reaction Mo(C3H5)(C5H5)(CO)2 + AlH(CH₃)₂ → MoH(C5H5)(CO)2 + Al(CH₂CHCH₂)(CH₃)₂ in the gas phase / r2SCAN-D4//ωB97X-D3(BJ) (remark: not checked against measurements) / ΔHTS (298 K, singlet, step 2 of 2, vs. separated reactants): 61.1 kJ/mol
ligand-exchange pathway from WOF₄ + BCl₃ to WOClF₃ + BCl₂F in the gas phase / ωB97M-V//ωB97X-D3(BJ) (remark: not checked against measurements) / ΔHTS (298 K, singlet, step 2 of 2, vs. separated reactants): 14.9 kJ/mol
ligand-exchange pathway from ReCl₅ + BH₃ to ReHCl₄ + BH₂Cl in the gas phase / r2SCAN-D4//ωB97X-D3(BJ) (ωB97X-V for some structures) (remark: not checked against measurements; strong spin-orbit coupling is left out) / TS enthalpy at 298 K vs. separated reactants (triplet path, step 1 of 2): -11.7 kJ/mol
the gas-phase oxygen transfer Ru(cymene) + N2O → RuO(cymene) + N2, cymene: p-cymene / r2SCAN-D4//ωB97X-D3(BJ) (ωB97X-V for some structures) (remark: the same calculation in ωB97M-V missed its lab check on activation energies; a far lower saddle may exist) / TS enthalpy at 298 K vs. separated reactants (triplet path, step 2 of 2): -110.3 kJ/mol
gas-phase ligand exchange Ru(acac)2(CO)2 + AlCl3 → Ru(acac)Cl(CO)2 + Al(acac)Cl2, acac: acetylacetonate / PBE0-D3(BJ)//ωB97X-D3(BJ) (ωB97X-V for some structures) (remark: not checked against measurements) / ΔHTS (298 K, singlet, step 1 of 2, vs. separated reactants): -98.6 kJ/mol
gas-phase reaction CoCp(CO)2 + Si(OCH3)(OSiH3)3 → Co(CH3O)(CO)2 + Si(OSiH3)3(cyclo[CHCHCHCHCH]), second reactant: a molecular model of a methoxy group; surface modeled: silica / PBE0-D3(BJ)//ωB97X-D3(BJ) (remark: not checked against measurements) / ΔHTS (298 K, singlet, step 1 of 2, vs. separated reactants): 182.6 kJ/mol
gas-phase ligand exchange Ru(acac)2(CO)2 + BH3 → RuH(acac)(CO)2 + BH2OC(CH3)(CHC(CH3)(O)), acac: acetylacetonate / PW6B95-D3(BJ)//ωB97X-D3(BJ) (remark: not checked against measurements) / ΔHTS (298 K, singlet, step 2 of 2, vs. separated reactants): -57.4 kJ/mol
ligand-exchange pathway from TaI₅ + TiCl₄ to TaClI₄ + TiCl₃I in the gas phase / PBE0-D3(BJ)//ωB97X-D3(BJ) (remark: not checked against measurements) / ΔHTS (298 K, singlet, step 1 of 2, vs. separated reactants): -20.9 kJ/mol
the gas-phase protolysis Sc(acac)3 + HI → Sc(acac)2I + Hacac, Hacac: acetylacetone (enol), acac: acetylacetonate / PW6B95-D3(BJ)//ωB97X-D3(BJ) (remark: the same calculation in ωB97M-V missed its lab check on activation energies) / ΔHTS (298 K, singlet, step 2 of 2, vs. separated reactants): -2.4 kJ/mol
IrCl₃ + N₂H₄ → Ir(NH₂NH)Cl₂ + HCl (gas-phase protonolysis) / r2SCAN-D4//ωB97X-D3(BJ) (remark: the same calculation in ωB97M-V missed its lab check on activation energies; strong spin-orbit coupling is left out) / TS enthalpy at 298 K vs. separated reactants (triplet path, step 2 of 2): -86.2 kJ/mol